First-principles data

crystal	symmetry	method	TCR at 300 K [% per K]	ρ(77 K) [uOhm cm]	lowest 8 nm nanowire resistivity among the three axes at 300 K [uOhm cm]	current-weighted carrier mean free path ℓ (300 K) [nm]	Drude relaxation time at 300 K [fs]	electronic part of the thermal conductivity at 300 K derived from the electrical resistivity via the W–F law [W m⁻¹ K⁻¹]
Zr4CO	Pnc2	DFT (r2SCAN)	0.39	20	130	1.7	6.7	4.9